First-principles data

With LAK on r²SCAN geometries, we obtain for a Ga atom (bonded to 5 O; to 4 O without the defect; 3.28 Å from the defect) at an O vacancy (charge +2; the missing O was bonded to 2 Ga and 1 Zn; nearest metals Ga at 1.8 Å, Zn at 2.0 Å, Ga at 2.1 Å, Ga at 3.3 Å and Ga at 3.7 Å) in amorphous InGaZnO4 of low density (5.53 g/cm³) (remark: such values missed their lab check; a learned potential made the glass) a C_Q(⁷¹Ga) of -16.9 MHz.